Computed values

hybrid DFT (HSE06) gives interstitial Ru in alpha-Al2O3 (R-3c) (charge +3, spin 1/2, about C1 symmetry, nucleus: Al with 6 O at 1.80 to 2.12 Å, 3.49 Å from the atom with the most spin) (remark: the isotropic part lacks core polarization) an isotropic hyperfine parameter a for ²⁷Al of 7.20 MHz and a b(²⁷Al) = (A∥ − A_iso)/2 of 1.01 MHz. r2SCAN+rVV10 gives carbon at the coincidence interface joining Mo(110) to a graphene bilayer (one solute atom per 1.12 nm², matched at 16:22 surface cells, rotated by 6.2°, graphene strained by -0.1% and -2.6%) (remark: the same calculation in r2SCAN missed its lab check; an idealized interface, with no sites tried inside the graphene; may not be fully relaxed) a change in ideal cleavage energy per impurity atom with the impurity staying on graphene (Rice–Wang, negative if weakening) of 6.49 eV and a change in the ideal work of separation per unit area, solute on the graphene side of the fracture of 0.93 J/m2. r2SCAN+rVV10 gives the ligand transfer F* + Si(CH3)3(NMe2) → NMe2* + SiF(CH3)3, which hands NMe2 to a top Sc atom (originally bonded to 5 F) on ScF3(100), fivefold site (1.62 nm² surface cell) (remark: not checked against measurements) an adsorption energy before reaction (negative if bound) of -1.77 eV, an energy of the adsorbed product state with respect to the separated reactants of -0.52 eV and a net reaction energy including product desorption, relative to the separated reactants, for the lowest-energy surface form found of -0.01 eV. DFT (r2SCAN) gives an O atom (of a hydroxyl; neighbours Ga at 1.88 Å (which has 4 O), Ga at 1.96 Å (5 O); H at 0.982 Å; 0.98 Å from the defect) at interstitial H (charge +1; as a hydroxyl; nearest metals Ga at 2.5 Å, Ga at 2.5 Å, Ga at 2.7 Å, Ga at 2.9 Å and Ga at 3.1 Å) in amorphous Ga2O3 (remark: such values missed their lab check; a learned potential made the glass) a ¹⁷O C_Q of 8.16 MHz and an EFG asymmetry parameter η of 0.37. rev-vdW-DF2 gives the band of the C-H stretch of CH2 bonded to C and N (mixed with the symmetric C-H stretch of CH3 bonded to N; antisymmetric C-H stretch of CH2 bonded to C and N; the lower in wavenumber of 2 such; one mode per cell) at the reacting site after the step Ge-H* + Hf(NEtMe)4 → Ge-Hf(NEtMe)3* + HNEtMe on Ge(100)-(2×1), with one H on each dimer atom (1.3 nm² cell) (remark: not checked against measurements; the product may have lower forms) an IR intensity per cell with the field normal to the surface of 1.4 km/mol. HSE06 ΔSCF predicts that an N atom (bonded to 3 Si at 1.66 to 1.73 Å; 2.3 Å from the defect's centre; 3.9 Å into the amorphous Si3N4 from the interface at the N face (000-1) of GaN) at an N vacancy (charge -1; 4.0 Å into the amorphous Si3N4 from the interface at the N face (000-1) of GaN) in a stack of Si3N4 on the polar faces of GaN (remark: atoms' shifts narrowly missed their lab check; one small model of the interface; a bond of the stack has broken; includes this model's interface dipole) has a N 1s core-level shift relative to the mean binding energy inside defect-free GaN of -0.79 eV. RPBE ΔSCF on r2SCAN+rVV10 geometries predicts that a surface Ru atom (bonded to H and 9 Ru; level with the adsorbate-free surface's top heavy atom) beside intact adsorbed Zr(NEtMe)4 on clean Ru(0001) surface (adsorbate coverage of 0.63 per nm²) (remark: its lab check passed, but had no case like this) has a Ru 3d5/2 core-level binding energy (CLBE, Fermi-level reference, aligned to one measured peak) of 279.69 eV and a XPS chemical shift of Ru 3d5/2 from the substrate component of -0.31 eV. PBEsol on rescaled r2SCAN geometries predicts that a freestanding (10-11) thin film (t = 1.11 nm) of Ti (titanium) (P63/mmc) (10 atomic layers thick, outermost Ti layer on each side 0.37 Å from the subsurface layer before relaxation) (remark: functionals differ widely on its moments) has a highest atom-resolved magnetic moment of 0.46 μB, a lowest signed atom-resolved magnetic moment (positive along the largest moment) of -0.46 μB and a net magnetic moment per 10-atom cell (sum of atomic moments) of 0.00 μB. HSE06 on r2SCAN geometries gives an O atom (bonded to 1 In and 2 Ga; 2.78 Å from the defect) at interstitial H (charge +1; as a hydroxyl; nearest metals Ga at 2.3 Å, Ga at 2.6 Å, In at 2.7 Å, Ga at 2.8 Å and In at 3.0 Å) in amorphous In-Ga-Zn oxide (In:Ga:Zn = 1:2:1) (remark: such values missed their lab check; a learned potential made the glass) a ¹⁷O C_Q of 4.48 MHz. DLPNO-CCSD(T)/CBS//B3LYP-D4 plus ωB97M-V/SMD solvation gives the aqueous cleavage of the Si-H bond of Si(OH)3-H by NH2O⁻ (3 further explicit waters, etchant at 1 mol/L, an alternative to the lowest path found, associative path) (remark: this method missed its lab check) an effective activation Gibbs energy at 25 °C (maximum rise above the lowest preceding minimum, reactants included) of 76.4 kJ mol⁻¹. rev-vdW-DF2 predicts that solid C8H24B2N2 (SMILES CC(C)(C)[NH+]1[BH2-][NH+](C(C)(C)C)[BH2-]1) (crystalline molecular solid, Pbca phase, Z = 4 per primitive cell) (remark: this method missed its lab check on differences between like compounds; melting and decomposition are ignored; this functional's sublimation energies depend on the pseudopotentials) has a log10 vapour pressure (Pa) at 25 °C of -1.1, a log10 vapour pressure (Pa) at 50 °C of 0.2, a log10 vapour pressure (Pa) at 100 °C of 2.2, a log10 vapour pressure (Pa) at 150 °C of 3.7 and a T_sub(P_vap = 1 Torr) of 371 K. DFT-PBEsol predicts that diffusion of the pair of substitutional In and a vacancy on Ni sites along the Σ5 (310)[001] symmetric tilt grain boundary in CsCl-type NiAl (remark: not checked against measurements; a lower path may exist) has an energy barrier to migration along [001] of 2.11 eV, a lowest activation energy for migration along the boundary minus that in the bulk of -0.50 eV and a migration barrier in the easiest direction minus the bulk's, plus the segregation energy of -3.10 eV.